PBEsol gives N migration by the interstitial mechanism in zinc-blende GaP (space group F-43m) (path: the lowest for long-range travel, charge -1) (remark: not checked against measurements) a minimum eigenvalue of ΔP_ij = P_ij(saddle) − ⟨P_ij(ground state)⟩, averaged over orientations, P being the elastic dipole tensor (positive for expansion) of -4.1 eV, a middle principal value of the elastic dipole difference between the transition state and the orientational average of the ground state, positive for expansion of 2.9 eV and a largest principal value of the saddle-point elastic dipole tensor relative to the orientationally averaged ground-state dipole tensor (positive for lattice expansion) of 3.5 eV.
r2SCAN predicts that V_O-mediated Cl_O diffusion in alpha-quartz GeO2 (path: the lowest for long-range travel along one line, charge +1) (remark: a rival form or path lies close; not checked against measurements) has a minimum eigenvalue of ΔP_ij = P_ij(saddle) − ⟨P_ij(ground state)⟩, averaged over orientations, P being the elastic dipole tensor (positive for expansion) of -3.2 eV, a middle principal value of the elastic dipole difference between the transition state and the orientational average of the ground state, positive for expansion of -0.9 eV and a largest principal value of the saddle-point elastic dipole tensor relative to the orientationally averaged ground-state dipole tensor (positive for lattice expansion) of 2.2 eV.
r2SCAN predicts that V_Co-mediated Ga_Co diffusion in CaF2-type CoSi2 (path: the lowest for long-range travel) (remark: not checked against measurements) has a minimum eigenvalue of ΔP_ij = P_ij(saddle) − ⟨P_ij(ground state)⟩, averaged over orientations, P being the elastic dipole tensor (positive for expansion) of 5.8 eV, a middle principal value of the elastic dipole difference between the transition state and the orientational average of the ground state, positive for expansion of 11.2 eV and a largest principal value of the saddle-point elastic dipole tensor relative to the orientationally averaged ground-state dipole tensor (positive for lattice expansion) of 12.6 eV.
PBEsol gives Cr_i diffusion in monoclinic O2Zr (space group P21/c, #14) (path: the lowest for long-range travel along one line, charge +3) (remark: a rival form or path lies close; the supercell may bias an open shell's anisotropy; not checked against measurements) a minimum eigenvalue of ΔP_ij = P_ij(saddle) − ⟨P_ij(ground state)⟩, averaged over orientations, P being the elastic dipole tensor (positive for expansion) of -2.5 eV, a middle principal value of the elastic dipole difference between the transition state and the orientational average of the ground state, positive for expansion of 10.3 eV and a largest principal value of the saddle-point elastic dipole tensor relative to the orientationally averaged ground-state dipole tensor (positive for lattice expansion) of 16.0 eV.
PBEsol gives H_i diffusion in hafnon (HfO4Si) (path: the lowest for long-range travel along one line, charge +1) (remark: not checked against measurements) a minimum eigenvalue of ΔP_ij = P_ij(saddle) − ⟨P_ij(ground state)⟩, averaged over orientations, P being the elastic dipole tensor (positive for expansion) of -0.9 eV, a middle principal value of the elastic dipole difference between the transition state and the orientational average of the ground state, positive for expansion of -0.1 eV and a largest principal value of the saddle-point elastic dipole tensor relative to the orientationally averaged ground-state dipole tensor (positive for lattice expansion) of 2.1 eV.
RPBE predicts that B_i diffusion in rocksalt CTi (space group Fm-3m, #225) (path: the lowest for long-range travel) (remark: not checked against measurements) has a minimum eigenvalue of ΔP_ij = P_ij(saddle) − ⟨P_ij(ground state)⟩, averaged over orientations, P being the elastic dipole tensor (positive for expansion) of -1.0 eV, a middle principal value of the elastic dipole difference between the transition state and the orientational average of the ground state, positive for expansion of 1.0 eV and a largest principal value of the saddle-point elastic dipole tensor relative to the orientationally averaged ground-state dipole tensor (positive for lattice expansion) of 16.6 eV.
PBEsol predicts that Hf_i diffusion in Si (path: the lowest for long-range travel, charge +1) (remark: a change of spin could lower the barrier; the same calculation in r2SCAN missed its lab check) has a minimum eigenvalue of ΔP_ij = P_ij(saddle) − ⟨P_ij(ground state)⟩, averaged over orientations, P being the elastic dipole tensor (positive for expansion) of -5.0 eV, a middle principal value of the elastic dipole difference between the transition state and the orientational average of the ground state, positive for expansion of 9.4 eV and a largest principal value of the saddle-point elastic dipole tensor relative to the orientationally averaged ground-state dipole tensor (positive for lattice expansion) of 9.4 eV.
r2SCAN predicts that V_Ir-mediated Si_Ir diffusion in Ir (path: the lowest for long-range travel) (remark: the same calculation in PBEsol missed its lab check) has a minimum eigenvalue of ΔP_ij = P_ij(saddle) − ⟨P_ij(ground state)⟩, averaged over orientations, P being the elastic dipole tensor (positive for expansion) of 2.6 eV, a middle principal value of the elastic dipole difference between the transition state and the orientational average of the ground state, positive for expansion of 2.7 eV and a largest principal value of the saddle-point elastic dipole tensor relative to the orientationally averaged ground-state dipole tensor (positive for lattice expansion) of 15.7 eV.